Compound & Space group & System & Theory & Remark & net spin magnetisation per cell [Bohr magnetons] & Maximum atom-resolved spin moment [Bohr magnetons] \\
\hline
Sr$_{2}$GeO$_{4}$ (strontium orthogermanate) & P2$_{1}$/c & indium substituting for germanium (In$_\text{Ge}$), 1 out of 4 & DFT (r2SCAN) & - & 1 & 0.550 \\
Cl6 K2 Sc1 Tl1 & R3 & barium substituting for potassium (Ba$_\text{K}$) (site 1 of 2), 1 out of 8 & DFT (LDA) & - & 1 & 0.170 \\
InGa3P3Sb & P3m1 & Zn substituting for Ga (next to 1 P and 3 Sb), 1 in 12 & r²SCAN+rVV10 & doubtful: the moment doesn't fit the electron count, so bands are partly filled on this k-mesh & 0.556 & 0.069 \\
24R-SiC & R3m & Zn substituting for Si (site 1 of 8), 4.17% Zn & DFT (r2SCAN) & doubtful: the moment doesn't fit the electron count, so bands are partly filled on this k-mesh & 1.75 & 0.308 \\
In1 Si1 Te3 & P$\bar{3}$1m & rhenium substituting for silicon (Re$_\text{Si}$), 16.7% Re doping & TPSSh & - & 1 & 0.713 \\
Na2MnNiO4 & P2/m & neutral Mn-on-Ni antisite, 32-atom cell & DFT (r2SCAN) & - & 23 & 3.304 \\
Br5 Sn2 Tl1 & Fmmm & indium substituting for tin (In$_\text{Sn}$), 1 out of 8 & r²SCAN+rVV10 & - & 1 & 0.353 \\
Al1 As1 Se1 Zn1 & R3m & antimony substituting for selenium (Sb$_\text{Se}$), 1 out of 7 & DFT (r2SCAN) & doubtful: the moment doesn't fit the electron count, so bands are partly filled on this k-mesh & 0.777 & 0.130 \\
Al5P2As2Sb & R3m & Si substituting for P (site 1 of 2), 1 in 8 & DFT (r2SCAN) & doubtful: the moment doesn't fit the electron count, so bands are partly filled on this k-mesh & 0.556 & 0.061 \\
Ac2 Co1 O6 Sn1 & C2/m & aluminum substituting for cobalt (Al$_\text{Co}$), 1 out of 4 & DFT-PBEsol & not the ground state & 8 & 2.291 \\
KBiO2 & C2/c & Sn substituting for Bi, 1 in 8 & DFT-PBEsol & - & 1 & 0.127 \\
fergusonite yttrium niobate & - & aluminum substituting for niobium (Al$_\text{Nb}$), 1 out of 4 & BLYP & - & 2 & 0.582 \\
sanmartinite (zinc tungstate) & - & iron substituting for tungsten (Fe$_\text{W}$), 1 out of 4 & DFT-PBEsol & - & 2 & 1.461 \\
Br4 S1 Tl6 & P4/mnc & cadmium substituting for thallium (Cd$_\text{Tl}$) (site 1 of 2), 1 out of 24 & MS1 & - & 0.996 & 0.243 \\
Ca1 F6 Mn1 & R$\bar{3}$ & copper substituting for calcium (Cu$_\text{Ca}$), 1 out of 4 & DFT (LDA) & - & 12.92 & 2.630 \\
TlGaF6 & R-3 & Ge substituting for Tl, 1 in 4 & DFT (r2SCAN) & doubtful & 0.407 & 0.035 \\